DFT results

[r2SCAN meta-GGA] interstitial H at the Σ3 (112)[1-10] symmetric tilt grain boundary in diamond-cubic Si, most stable interstitial site, charge +1, one solute atom per 1.45 nm² (remark: not checked against measurements; no finite-size charge correction): segregation energy with respect to the interstitial solute in bulk Si (negative if bound) = -0.46 eV